Computed values

When a Ti vacancy in anatase TiO2 (total magnetization (μB): 2 for q = 0, 1 for q = -1, metastable minimum for q = -1) is calculated with r2SCAN meta-GGA (remark: one charge is never the lowest (negative U); such energies were too low in their lab check), the vertical optical transition energy for electron ionization at q = -1 is 2.35 eV.